With r²SCAN+rVV10, we obtain for the (21-31) surface of Y6TeO12 in R-3 a surface energy of 1.36 J/m2. With DFT-r2SCAN, we obtain for the (110) surface of Hf7SiO16 in P1 a surface energy of 1.41 J/m2. Calculations on the (001) surface plane of Hf2Zn3 in #63 with DFT-r2SCAN yield a surface energy of 1.84 J/m2. Calculations on the (101) surface plane of Ge5Pd3Pr2 in #72 with DFT-r2SCAN yield a surface energy of 0.95 J/m2.